Crystal; System; Theory; Remark; Result
a-InGaZnO (In:Ga:Zn = 1:4:1); "Ga atom (neighbours O at 1.83, 1.83, 1.85 and 1.91 Å; nearest metal In at 3.00 Å; 2.47 Å from the defect) at interstitial H (charge +1; as a hydroxyl; nearest metals Ga at 2.3 Å, Zn at 2.5 Å, Ga at 2.5 Å, Ga at 2.5 Å and Zn at 2.8 Å)"; HSE06 on r2SCAN geometries; "such values missed their lab check; a learned potential made the glass"; "⁷¹Ga quadrupolar coupling constant C_Q 27.4 MHz; quadrupolar asymmetry parameter ηQ 0.60"
glassy InGaZnO4; Ga atom (bonded to 4 O at 1.79 to 1.90 Å), non-defective cell, melt-quench realization 8; r2SCAN; "such values missed their lab check; a learned potential made the glass"; "⁷¹Ga quadrupolar coupling constant C_Q 19.1 MHz; quadrupolar asymmetry parameter ηQ 0.48"
a-InGaZnO (In:Ga:Zn = 2:2:1); Ga atom (bonded to 4 O at 1.83 to 1.92 Å), non-defective cell, melt-quench realization 8; HSE06 on r2SCAN geometries; "such values missed their lab check; a learned potential made the glass"; ⁷¹Ga quadrupolar coupling constant C_Q -15.2 MHz
amorphous Ga-Zn oxide (Ga:Zn = 5:1); "Ga atom (bonded to 4 O; 3.35 Å from the defect) at an O vacancy (charge 0; the missing O was bonded to 2 Ga and 1 Zn; nearest metals Ga at 1.6 Å, Ga at 1.8 Å, Zn at 2.5 Å, Ga at 3.0 Å and Ga at 3.3 Å)"; r2SCAN; "such values missed their lab check; a learned potential made the glass"; "⁷¹Ga quadrupolar coupling constant C_Q 25.2 MHz; quadrupolar asymmetry parameter ηQ 0.65"
glassy Ga2O3; "Ga atom (bonded to 5 O; 3.98 Å from the defect) at interstitial H (charge -1; as a hydroxyl; nearest metals Ga at 2.4 Å, Ga at 2.7 Å, Ga at 3.6 Å, Ga at 3.7 Å and Ga at 3.7 Å)"; r2SCAN; "such values missed their lab check; a learned potential made the glass; metals trap two of the electrons, and in HSE06 such forms are almost never as stable as charge +1"; "⁷¹Ga quadrupolar coupling constant C_Q 16.6 MHz; quadrupolar asymmetry parameter ηQ 0.16"
amorphous In-Ga oxide (In:Ga = 1:2); Ga atom (bonded to 5 O at 1.87 to 1.96 Å), defect-free, quenched sample 2; r2SCAN; "such values missed their lab check; a learned potential made the glass"; "⁷¹Ga quadrupolar coupling constant C_Q -11.0 MHz; quadrupolar asymmetry parameter ηQ 0.51"
non-crystalline In-Ga oxide of metal composition In:Ga = 1:1; "Ga atom (bonded to 4 O; 3.72 Å from the defect) at an O vacancy (charge 0; the missing O was bonded to 1 In and 2 Ga; nearest metals Ga at 1.6 Å, In at 2.2 Å, Ga at 3.1 Å, Ga at 3.7 Å and In at 3.8 Å)"; LAK on r2SCAN geometries; "such values missed their lab check; a learned potential made the glass"; ⁷¹Ga quadrupolar coupling constant C_Q -22.7 MHz
a-InGaZnO (In:Ga:Zn = 3:2:1); "Ga atom (bonded to 4 O; 3.75 Å from the defect) at an O vacancy holding one H (charge +1; as H on metal; the missing O was bonded to 2 In and 1 Zn; nearest metals In at 1.9 Å, Zn at 2.3 Å, In at 2.6 Å, Ga at 2.9 Å and Ga at 3.3 Å)"; r2SCAN; "such values missed their lab check; a learned potential made the glass; includes a lasting rearrangement of the glass"; "⁷¹Ga quadrupolar coupling constant C_Q 25.9 MHz; quadrupolar asymmetry parameter ηQ 0.85"
a-InGaZnO (In:Ga:Zn = 1:1:2); "Ga atom (bonded to 4 O; 3.80 Å from the defect) at an O vacancy holding two H (charge +2; as one H on metal and a hydroxyl; the missing O was bonded to 1 In and 3 Zn; nearest metals Zn at 2.0 Å, Zn at 2.0 Å, In at 2.1 Å, Zn at 2.4 Å and Zn at 3.6 Å)"; HSE06 on r2SCAN geometries; "such values missed their lab check; a learned potential made the glass"; ⁷¹Ga quadrupolar coupling constant C_Q -15.1 MHz
non-crystalline In-Ga oxide of metal composition In:Ga = 1:5; Ga atom (bonded to 4 O at 1.82 to 1.89 Å), non-defective cell, melt-quench realization 1; HSE06 on r2SCAN geometries; "such values missed their lab check; a learned potential made the glass"; ⁷¹Ga quadrupolar coupling constant C_Q -15.7 MHz
non-crystalline In-Ga oxide of metal composition In:Ga = 2:1; Ga atom (bonded to 5 O at 1.84 to 2.00 Å), non-defective cell, melt-quench realization 2; r2SCAN; "such values missed their lab check; a learned potential made the glass"; "⁷¹Ga quadrupolar coupling constant C_Q 9.7 MHz; quadrupolar asymmetry parameter ηQ 0.63"
a-InGaZnO (In:Ga:Zn = 1:3:2); Ga atom (bonded to 4 O at 1.83 to 1.87 Å), non-defective cell, melt-quench realization 3; HSE06 on r2SCAN geometries; "such values missed their lab check; a learned potential made the glass; the sign means little, as η is near 1"; ⁷¹Ga quadrupolar coupling constant C_Q -14.6 MHz
a-InGaZnO (In:Ga:Zn = 10:1:1); "Ga atom (bonded to 4 O; 3.46 Å from the defect) at interstitial H (charge -1; as a hydroxyl; nearest metals Ga at 2.4 Å, In at 2.4 Å, Zn at 2.6 Å, In at 2.8 Å and In at 3.1 Å)"; LAK on r2SCAN geometries; "such values missed their lab check; a learned potential made the glass; metals trap two of the electrons, and in HSE06 such forms are almost never as stable as charge +1; includes a lasting rearrangement of the glass; the sign means little, as η is near 1"; ⁷¹Ga quadrupolar coupling constant C_Q -16.6 MHz
non-crystalline Ga-Zn oxide of metal composition Ga:Zn = 2:1; Ga atom (bonded to 5 O at 1.83 to 2.07 Å), non-defective cell, melt-quench realization 2; r2SCAN; "such values missed their lab check; a learned potential made the glass"; "⁷¹Ga quadrupolar coupling constant C_Q 9.2 MHz; quadrupolar asymmetry parameter ηQ 0.63"
a-InGaZnO (In:Ga:Zn = 2:1:1); "Ga atom (bonded to 4 O; 3.59 Å from the defect) at an O vacancy holding two H (charge 0; as two H on metals; the missing O was bonded to 3 In and 1 Zn; nearest metals In at 2.0 Å, In at 2.2 Å, In at 2.3 Å, Zn at 3.1 Å and Ga at 3.6 Å)"; HSE06 on r2SCAN geometries; "such values missed their lab check; a learned potential made the glass"; ⁷¹Ga quadrupolar coupling constant C_Q -8.8 MHz
amorphous In-Ga oxide (In:Ga = 3:1); "Ga atom (bonded to 6 O; to 5 O without the defect; 3.97 Å from the defect) at an O vacancy holding one H (charge -1; as H on metal; the missing O was bonded to 3 In and 1 Ga; nearest metals In at 2.1 Å, Ga at 2.2 Å, In at 2.5 Å, In at 2.7 Å and In at 3.7 Å)"; LAK on r2SCAN geometries; "such values missed their lab check; a learned potential made the glass; it may ionize in a larger cell; metals trap two of the electrons, and in HSE06 such forms are almost never as stable as charge +1"; ⁷¹Ga quadrupolar coupling constant C_Q 5.3 MHz
a-InGaZnO (In:Ga:Zn = 5:1:3); "Ga atom (bonded to 5 O; 3.11 Å from the defect) at an O vacancy (charge +2; the missing O was bonded to 3 In; nearest metals In at 2.1 Å, In at 2.4 Å, In at 2.5 Å, Ga at 3.1 Å and Zn at 3.5 Å)"; LAK on r2SCAN geometries; "such values missed their lab check; a learned potential made the glass"; ⁷¹Ga quadrupolar coupling constant C_Q -11.3 MHz
a-InGaZnO (In:Ga:Zn = 1:2:1); "Ga atom (bonded to 5 O; 3.54 Å from the defect) at interstitial H (charge -1; as a hydroxyl; nearest metals In at 2.5 Å, In at 2.6 Å, In at 2.6 Å, Ga at 2.9 Å and In at 3.0 Å)"; HSE06 on r2SCAN geometries; "such values missed their lab check; a learned potential made the glass; it may ionize in a larger cell; metals trap two of the electrons, and in HSE06 such forms are almost never as stable as charge +1; includes a lasting rearrangement of the glass"; ⁷¹Ga quadrupolar coupling constant C_Q -28.7 MHz
a-InGaZnO (In:Ga:Zn = 1:1:4); "Ga atom (neighbours O at 1.85, 1.86 and 1.88 Å; H at 1.60 Å; nearest metal In at 2.97 Å; 1.6 Å from the defect) at an O vacancy holding one H (charge -1; as H on metal; the missing O was bonded to 1 In, 1 Ga and 1 Zn; nearest metals Ga at 2.0 Å, In at 2.1 Å, Zn at 2.4 Å, In at 3.2 Å and Zn at 3.5 Å)"; HSE06 on r2SCAN geometries; "such values missed their lab check; a learned potential made the glass; it may ionize in a larger cell; metals trap two of the electrons, and in HSE06 such forms are almost never as stable as charge +1"; "⁷¹Ga quadrupolar coupling constant C_Q 13.4 MHz; quadrupolar asymmetry parameter ηQ 0.42"